DFT results

DFT-r2SCAN predicts that a Ga atom (bonded to 4 O; 3.38 Å from the defect) at interstitial H (charge -1; as H on metal; nearest metals Zn at 1.7 Å, In at 2.0 Å, Zn at 2.1 Å, Ga at 2.7 Å and Ga at 3.4 Å) in melt-quenched amorphous InGaZnO<sub>4</sub> (quench rate 270 K/ps) (remark: not checked against measurements; a learned potential made the glass; usually not the lowest form at this charge; without the cell's charged background, about 0.2 eV higher per unit of positive charge; with the core hole its sign may differ) has a Ga 1s binding energy shift without final-state effects, relative to the Ga average in the defect-free film of -0.23 eV and a change in the atom's initial-state Ga 1s binding energy on introducing the defect of -0.03 eV.